Simulation summary

1. La-Sc-Mg compound La4ScMg (space group P4/mmm): r2SCAN real relative permittivity (n² − k²) at 633 nm -10, imaginary permittivity ε″ at 633 nm 21
2. C16H19FO (space group P2_1): r2SCAN+rVV10 number of electrons in occupied 2p states per C atom 2.9, occupied C 2p band center relative to the valence band maximum -4.49 eV, number of electrons in occupied 1s states per H atom 0.7, occupied H 1s band center relative to the valence band maximum -4.90 eV, number of electrons in occupied 2p states per O atom 4.6, occupied O 2p band center relative to the valence band maximum -3.66 eV
3. rubidium silver hafnium sulfide (RbAg3HfS4) (space group P-43m): r2SCAN+rVV10 energy above hull (E_hull) 85 meV per atom, cohesion energy 4.13 eV atom⁻¹, calculated density 4.77 g/cm^3, energy of formation including the spin-orbit interaction -0.871 eV atom⁻¹
4. ruthenium vanadium germanide (Ru2VGe) (space group P4/mmm): r2SCAN average spin moment per V atom including induced moments 0.95 Bohr magnetons
5. magnesium chromium fluoride (MgCrF4) (space group C2/c): r2SCAN+U effective mass of electrons at an angle of 25° to [101] 3.2 m_e, electron effective mass along b 14 m_e, effective mass of electrons at an angle of 19° to [10−1] 18 m_e
6. Sr2SnSe3 (space group P-3m1): r2SCAN+rVV10 shifted to the HSE06 gap calculated excess of the optical onset over the energy gap 0.37 eV, direct absorption edge (α = 10 μm⁻¹) 3.15 eV, α_direct at λ = 589 nm 0.52 per μm, limiting efficiency of a 0.5-micrometre-thick solar cell based on the direct absorption spectrum 16.2 %
7. Sr4Sb2N (space group I4/mmm): r2SCAN+rVV10 real relative permittivity (n² − k²) at 633 nm 5.4, imaginary permittivity ε″ at 633 nm 0.64
8. Sc-Pt-Zn compound ScPtZn2 (space group Fm-3m): r2SCAN enthalpy of formation -0.73 eV atom⁻¹